{"formula": "gas-phase dissociative ionization e⁻ + Hf(NMe2)2(OMe) → Hf(NMe2)2⁺ + OCH3 + 2 e⁻", "xc": "B2GP-PLYP-D3(BJ)//ωB97X-D3(BJ)", "remark": "not checked against measurements", "thermochemical threshold energy at 0 K [eV]": 10.72}
{"formula": "Sn_Ni at the Σ5(310)[001] STGB in NiAl (CsCl structure)", "case": "solute coverage 3.86 atoms/nm²", "xc": "r2SCAN + Landauer transport", "remark": "this method missed its lab check on pure metals' clean boundaries; the solute changed the boundary's structure; may not be converged", "specific resistance added to the clean boundary's [fΩ m²]": 0.349, "specific resistance [fΩ m²]": 0.924, "mean electron reflection probability [%]": 48.0, "Landauer conductance per area [×10¹⁵ S/m²]": 0.5200}
{"formula": "porous low-k organosilicate glass (SiCOH) with two methyl groups per three Si atoms (simulated as Si27C18O45H54)", "case": "reaction Si-O + HF → Si-F + H-O of one molecule with one Si-O bond, single site chosen for a low-energy transition state: bond length 1.62 Å, Si under attack with 3 O and 1 C neighbors, departing O with 2 Si neighbors and a bond angle of 136°", "xc": "r2SCAN+rVV10", "remark": "the glass is a bond-switching model; the highest of 2 saddles", "zero-point correction to the transition-state energy (relative to the free gas and the empty glass) [eV]": 0.02}
{"formula": "the gas-phase ion-pair formation e⁻ + Hacac → CH3C(OH)CHCO⁺ + CH3⁻ + e⁻", "case": "parent molecule: acetylacetone (enol)", "xc": "PBE0-D3(BJ)//ωB97X-D3(BJ)", "remark": "not checked against measurements", "thermochemical threshold energy at 0 K [eV]": 10.11}
{"formula": "gaseous TaCl(OEt)⁻", "case": "triplet, anion of: chloro(ethoxo)tantalum", "xc": "ωB97M-V//ωB97X-D3(BJ)", "remark": "the singlet is spin-contaminated, so the true gap is probably about twice this; a ground state's spin is unsure", "electronic energy of the singlet relative to the triplet [eV]": 0.32}
{"formula": "gas-phase dissociative electron attachment e⁻ + SnCl3(OSiMe3) → SnCl2(OSiMe3) + Cl⁻", "xc": "PBE0-D3(BJ)//ωB97X-D3(BJ)", "remark": "not checked against measurements", "thermochemical threshold energy at 0 K [eV]": 0.04}
{"formula": "amorphous InGaZnO4 (cooled at 3 K/ps)", "case": "Ga atom (with a share of the trapped electrons; neighbours O at 1.90, 1.91 and 1.95 Å; nearest metal In at 2.73 Å; 2.55 Å from the defect) at an O vacancy holding one H (charge -1; as H on metal; the missing O was bonded to 3 Ga; nearest metals Ga at 1.9 Å, Ga at 2.4 Å, Ga at 2.5 Å, Ga at 2.7 Å and Zn at 3.4 Å)", "xc": "r²SCAN", "remark": "a learned potential made the glass; it may ionize in a larger cell; metals trap two of the electrons, and in HSE06 such forms are almost never as stable as charge +1", "gain of s electrons in the atom's sphere (relative to the same atom without the defect)": 0.11}
{"formula": "N_O+H near the a-SiO2/a-InGaZnO4 interface (model 2)", "case": "1.5 Å deep in a-InGaZnO4, measured from interface 1", "xc": "HSE06", "remark": "one site in one model; the passivant doesn't stay bonded at the defect; its depth differs with its charge", "net spin moment (charge state +3) [μB]": 1, "largest Hirshfeld spin of one atom, on N (charge state +3) [μB]": 0.61}